{"formula": "Al2B4N3As3", "sg": "Amm2", "case": "on the lattice of Ga2B4N3As3", "xc": "r2SCAN+D3(BJ)", "mean electron mass [m_e]": 0.47}
{"formula": "NbSi₂", "sg": "Cmcm", "xc": "HSE06 hybrid DFT", "computed band gap [eV]": 0.00, "expt.": "NbSi2 (P6222): band gap 0 eV (a metal, no gap)"}
{"formula": "Pb₇SnSe₈", "sg": "Fm3̄m", "case": "-0.5% (001) biaxial strain", "xc": "r2SCAN-L", "volume [Å³/atom]": 29.2}
{"formula": "Sr2HfSe4", "sg": "P21/m", "case": "on the lattice of Ba2HfSe4", "xc": "GGA-PBEsol", "mean electron mass [m_e]": 0.69}
{"formula": "TaAgCu", "sg": "P4/nmm", "xc": "r2SCAN meta-GGA", "lattice constant a [Å]": 2.785, "lattice constant c [Å]": 12.18, "density [g/cm³]": 12.39, "mean distance to the nearest neighbour [Å]": 2.745}
{"formula": "Ti₂Sb₂TeSe", "sg": "Imm2", "xc": "r2SCAN meta-GGA", "volume [Å³/atom]": 22.3}
{"formula": "NpPt", "sg": "Cmcm", "case": "(001) in-plane biaxial strain of +3%, no out-of-plane cell relaxation", "xc": "GGA-PBEsol", "density of states within about 0.2 eV of the Fermi level [states/eV per atom]": 4.184, "mean Fermi velocity [10⁵ m/s]": 0.933, "spin polarisation near the Fermi level [%]": 85.96, "largest spin moment on one atom [μB]": 3.478, "energy relative to the unstrained cell [meV/atom]": 32.03, "mean in-plane stress, positive in tension [GPa]": 7.070}
{"formula": "MoReSe₄", "sg": "P6̄m2", "xc": "r2SCAN meta-GGA", "remark": "doubtful: it includes the strain energy of another functional's geometry", "energy of formation [eV/atom]": -0.43}
{"formula": "RbLaSe₂", "sg": "R3̄m", "case": "at the lattice parameters of RbLaS₂", "xc": "LMBJ", "hole mass (harmonic mean over directions) [m_e]": 0.816}
{"formula": "TiCoNiAl", "sg": "P4₂/mmc", "xc": "HISS", "computed band gap [eV]": 0.00}
{"formula": "Mn4Co2GaSi", "sg": "P-4m2", "case": "+1.2% biaxial strain in the (001) plane", "xc": "PBEsol+DMFT", "computed band gap [eV]": 0.00}
{"formula": "MnCr₂Co₃", "sg": "C2/m", "xc": "GGA-PBEsol", "elastic Debye temperature [K]": 649.2}
{"formula": "ZnY₂GeN₄", "sg": "I4̄2m", "xc": "SevenNet-0 (machine-learned potential)", "energy of formation [eV/atom]": -0.77}
{"formula": "Co₅PtNi₂", "sg": "I4/mmm", "xc": "r2SCAN meta-GGA", "energy of formation [eV/atom]": -0.04}
{"formula": "Ta₃Mo₄", "sg": "I4/mmm", "xc": "HSE06 hybrid DFT", "volume [Å³/atom]": 16.4}
{"formula": "NbMoIr₆", "sg": "P6̄m2", "case": "+2.4% [11̄00] uniaxial strain, lateral dimensions fixed", "xc": "GGA-PBEsol", "remark": "doubtful: the average over energy may be far from the value at the Fermi level itself, and can even change the other way", "density of states within about 0.2 eV of the Fermi level [states/eV per atom]": 0.491}